DFT results

monoclinic C₁₅H₁₁ClO₄ in P2₁ | r2SCAN+rVV10 | E_f: -0.26 eV atom⁻¹